Calculated properties

O3 S1 Si2 (Cc, #9), P1-type order, 54% pairs of dissimilar atoms by r2SCAN -> energy relative to the C2 ordering with 54% unlike pairs -8.630 meV atom⁻¹
SnGeSc4Se8 (R3m) by HSE06 -> formation energy per atom -1.39 eV per atom
Ac2SeTeBr2 (P-3m1) by r2SCAN+rVV10 -> harmonic mean of the directional hole effective masses 0.384 m_0
F12 Mn1 Sn1 Tl4 (R-3m, #166) by r2SCAN -> conduction-band effective mass 4.60 m_0
KLaTa2O6 (Fm-3m) by AM05 -> DOS within ~0.2 eV of E_F 0.292 states/eV per atom
wurtzite magnesium telluride, uniaxial strain ε = -1.5% along [11-20] by MS0 -> conduction-band effective mass 0.20 m_0
S1 Sc3 Zn1 (Cmcm, #63) by r2SCAN -> cell volume per atom 20.0 A^3/atom
Ge6 Mo1 Zr2 (C222, #21) by PET-OMat-S (machine-learned potential) (remark: without LO-TO splitting) -> ω_max(Γ) 255 cm^-1
Ca1 F6 Ni1 (R-3, #148) by HSE06 -> unit-cell edge length a 5.187 Å, c 13.99 Å, density 3.250 g/cc, avg. NN distance r_NN 1.834 Å
C6H9AlF3NO (P21/c, #14) by r2SCAN+D3(BJ) -> density 1.602 g/cc, avg. NN distance r_NN 1.206 Å, b lattice parameter 7.499 Å, mean Al-site bond distance (CN = 4) 1.761 Å
Ag1 Fe1 O6 Ta1 (P312, #149) by MACE-MPA-0 (machine-learned potential) -> compression modulus 97 GPa
Ba1 O6 Sn1 Ti2 (P4/mmm, #123) by r2SCAN -> density 5.989 g/cc, avg. NN distance r_NN 2.133 Å, unit-cell edge length a 3.963 Å, c 7.907 Å, mean Sn-site bond distance (CN = 12) 2.779 Å